Computed values

LaNiO3 [Pnma] was studied in r²SCAN+U, where its largest atomic moment equals 1.31 μB, its magnetisation equals 0.20 T, its size of the spin polarisation at Fermi level equals 100 % and its lead of parallel spins over the best other order equals 29 meV per magnetic atom.

CoFeO(PO4) [C2/c] was studied in r²SCAN+rVV10, where its largest atomic moment equals 3.81 μB, its magnetisation equals 0.00 T and its lead of parallel spins over the best other order equals -102 meV per magnetic atom.

Within PBEsol, BaMnFeAs2 [I-4m2] is found to have a largest atomic moment of 2.64 μB, a magnetisation of 0.14 T and a size of the spin polarisation at Fermi level of 40 %.

Na2UF6 [P-31m] was studied in r²SCAN+U (remark: the magnetic order is undecided), where its largest atomic moment equals 1.67 μB, its magnetisation equals 0.17 T and its lead of parallel spins over the best other order equals 0.0 meV per magnetic atom.

Within PBE, ordered CeSb0.5P0.5 [R-3m] is found to have a largest atomic moment of 0.67 μB, a magnetisation of 0.15 T, a size of the spin polarisation at Fermi level of 75 % and a lead of parallel spins over the best other order of 0.0 meV per magnetic atom.

Within r²SCAN+U, Mg3Ni2F12 [Cmmm] is found to have a largest atomic moment of 0.92 μB, a magnetisation of 0.00 T and a lead of parallel spins over the best other order of -1 meV per magnetic atom.

Mn4Si3C [P-43m] was studied in r2SCAN, where its largest atomic moment equals 2.68 μB, its magnetisation equals 0.95 T, its size of the spin polarisation at Fermi level equals 5 % and its lead of parallel spins over the best other order equals 65.3 meV per magnetic atom.

Within r²SCAN+rVV10, Sr2MgIrO6 [I4/m] is found to have a largest atomic moment of 1.11 μB, a magnetisation of 0.00 T and a lead of parallel spins over the best other order of -86 meV per magnetic atom.

Ba2CuO3Br [C2/m] was studied in r²SCAN+rVV10, where its largest atomic moment equals 0.18 μB, its magnetisation equals 0.04 T, its size of the spin polarisation at Fermi level equals 74 % and its lead of parallel spins over the best other order equals 23 meV per magnetic atom.

Within r2SCAN, Cr3ReO6F2 [Cmmm] is found to have a largest atomic moment of 2.42 μB, a magnetisation of 0.00 T and a lead of parallel spins over the best other order of -36 meV per magnetic atom.

PdCrF6 [P-1] was studied in r²SCAN+U, where its largest atomic moment equals 2.29 μB, its magnetisation equals 0.00 T and its lead of parallel spins over the best other order equals -31 meV per magnetic atom.

Within r²SCAN+U, NaLaVO4 [I4mm] is found to have a largest atomic moment of 0.70 μB, a magnetisation of 0.00 T and a lead of parallel spins over the best other order of -67 meV per magnetic atom.

CrWCl6F [P42/mmc] was studied in r²SCAN+U, where its largest atomic moment equals 2.53 μB, its magnetisation equals 0.00 T and its lead of parallel spins over the best other order equals -12 meV per magnetic atom.

Sr3Ru2O7F2 [P2/c] was studied in r2SCAN, where its largest atomic moment equals 1.30 μB, its magnetisation equals 0.00 T and its lead of parallel spins over the best other order equals -69 meV per magnetic atom.

Rb2CuMnCl6 [Cmcm] was studied in r²SCAN+U+rVV10, where its largest atomic moment equals 4.34 μB, its magnetisation equals 0.20 T, its size of the spin polarisation at Fermi level equals 100 % and its lead of parallel spins over the best other order equals 75 meV per magnetic atom.

KMnSbCl6 [P312] was studied in r2SCAN (remark: the magnetic order is undecided), where its largest atomic moment equals 4.45 μB, its magnetisation equals 0.00 T and its lead of parallel spins over the best other order equals 0.0 meV per magnetic atom.

Within r2SCAN, PaRhP [P-3m1] (remark: the magnetic order is undecided) is found to have a largest atomic moment of 0.36 μB, a magnetisation of 0.08 T, a size of the spin polarisation at Fermi level of 3 % and a lead of parallel spins over the best other order of 2 meV per magnetic atom.

K4CrS4 [P-42_1c] was studied in PBE, where its largest atomic moment equals 1.72 μB, its magnetisation equals 0.00 T and its lead of parallel spins over the best other order equals -2 meV per magnetic atom.

Within r2SCAN, FeNiSi2 [P2_1] is found to have a largest atomic moment of 0.50 μB, a magnetisation of 0.00 T, a size of the spin polarisation at Fermi level of 0.0 % and a lead of parallel spins over the best other order of -1.7 meV per magnetic atom.

Within r2SCAN, Li6PdBr8 [Fm-3m] is found to have a largest atomic moment of 1.15 μB, a magnetisation of 0.00 T and a lead of parallel spins over the best other order of -27 meV per magnetic atom.

CaAcV2O6 [Pmc2_1] was studied in r2SCAN (remark: the magnetic order is undecided), where its largest atomic moment equals 1.08 μB, its magnetisation equals 0.00 T, its size of the spin polarisation at Fermi level equals 0.0 % and its lead of parallel spins over the best other order equals -40 meV per magnetic atom.

Within PBE, VIr2Zn [Fm-3m] is found to have a largest atomic moment of 0.81 μB, a magnetisation of 0.21 T, a size of the spin polarisation at Fermi level of 90 % and a lead of parallel spins over the best other order of 19 meV per magnetic atom.

Hf4V2O11 [C2/m] was studied in PBE, where its largest atomic moment equals 1.49 μB, its magnetisation equals 0.20 T, its size of the spin polarisation at Fermi level equals 100 % and its lead of parallel spins over the best other order equals 0.0 meV per magnetic atom.

Na2CuPd2O4 [Cm] was studied in r2SCAN (remark: the magnetic order is undecided), where its largest atomic moment equals 0.61 μB, its magnetisation equals 0.11 T and its lead of parallel spins over the best other order equals 0.0 meV per magnetic atom.